DFT results

freestanding (101)-oriented ZrO$_{2}$ thin film 8 cation layers thick, cut from the ferroelectric orthorhombic Pca2_1 phase, polar axis c, with 1 × (OH⁻ added on the positive face and H⁺ added on the negative face) per 37 Å² cell by HSE06 on r²SCAN+rVV10 geometries (remark: not checked against measurements; sensitive to the arrangement of H; the k-mesh can miss a band edge) -> electron affinity (from the bulk band edge, polarization's positive face) 1.43 eV, electron affinity (from the bulk band edge, polarization's negative face) 1.31 eV
substrate-free Hf$_{0.5}$Zr$_{0.5}$O$_{2}$ film 5 cation layers thick, cut parallel to the (101) plane of the tetragonal P42/nmc crystal, indexed on a 3.6 × 3.6 × 5.2 Å cell, Hf and Zr in alternate planes, at +1.5% biaxial strain, bare by one-shot HSE06 on r²SCAN+rVV10 orbitals and geometries (remark: not checked against measurements; it may have no barrier to the lower form; only metastable; the k-mesh can miss a band edge) -> electron affinity (from the bulk band edge, polarization's positive face) 2.24 eV, electron affinity (from the bulk band edge, polarization's negative face) 2.31 eV
freestanding (011)-oriented HfO$_{2}$ thin film 6 cation layers thick, cut from the ferroelectric orthorhombic Pca2_1 phase, polar axis c, with 3 H2O taken up on each face and 1 × (H⁺ taken off on the positive face and H⁺ added on the negative face) per 37 Å² cell by HSE06 on r²SCAN+rVV10 geometries (remark: not checked against measurements; some molecules are loosely bound and turn easily; sensitive to the arrangement of H; the k-mesh can miss a band edge) -> electron affinity (from the bulk band edge, polarization's positive face) 1.11 eV, electron affinity (from the bulk band edge, polarization's negative face) 1.25 eV
a free-standing (110) film of 4 cation layers cut from rutile (P42/mnm) TiO2, 2×1 cell, with 1 NH3 taken up on each face per 38 Å² cell by r²SCAN+rVV10 (remark: not checked against measurements; sensitive to the arrangement of H; the k-mesh can miss a band edge) -> electron affinity (from the bulk band edge, mean of both faces) 3.40 eV
a free-standing (11-20) film of 6 cation layers cut from α (corundum, R-3c) Al2O3, indexed on a 4.8 × 4.8 × 13.0 Å cell, with 1 H2O taken up on each face per 36 Å² cell by r²SCAN+rVV10 (remark: not checked against measurements; sensitive to the arrangement of H; the k-mesh can miss a band edge) -> electron affinity (from the bulk band edge, mean of both faces) -0.17 eV
free-standing SnO$_{2}$(100) thin film (rutile, P42/mnm, 6 cation layers), 2×1 cell, with 1 NH3 taken up on each face per 30 Å² cell by r²SCAN+rVV10 (remark: not checked against measurements; sensitive to the arrangement of H; the k-mesh can miss a band edge) -> electron affinity (from the bulk band edge, mean of both faces) 4.51 eV
(11$\bar{2}$0)-cut slab of B4 (wurtzite, P63mc) AlN with 10 cationic layers and vacuum on both sides, with 1 HF taken up on each face per 27 Å² cell by r²SCAN+rVV10 (remark: not checked against measurements; sensitive to the arrangement of H; the k-mesh can miss a band edge) -> electron affinity (from the bulk band edge, mean of both faces) 2.40 eV
a free-standing (100) film of 8 cation layers cut from body-centred tetragonal (P42/mnm) GaN, indexed on a 5.5 × 5.5 × 3.2 Å cell, bare by r²SCAN+rVV10 (remark: not checked against measurements; the k-mesh can miss a band edge) -> electron affinity (from the bulk band edge, mean of both faces) 3.67 eV
a free-standing (0001) film of 3 cation layers cut from wurtzite (P63mc) ZnO, 2×2 cell, with 2 × (F⁻ added on the positive face and H⁺ added on the negative face) per 36 Å² cell by HSE06 on r²SCAN+rVV10 geometries (remark: not checked against measurements; sensitive to the arrangement of H; the k-mesh can miss a band edge) -> electron affinity (from the bulk band edge, polarization's positive face) 5.06 eV, electron affinity (from the bulk band edge, polarization's negative face) 3.34 eV